Simulation summary

We ran DFT-r2SCAN on an ultrathin sheet of MoReS3Te [Pm, #6] (5 layers) (remark: doubtful: the cells may differ in a second way, such as a distortion that only some of them made, so their differences needn't come from the stated change) and found that its average DOS within approximately ±0.2 eV of the Fermi level is 0.613 states/eV per atom. When the (010) surface of HfSb2 [Pnnm] (3.7 Å film) is calculated with DFT-HSE06, the average DOS within approximately ±0.2 eV of the Fermi level is 0.520 states/eV per atom.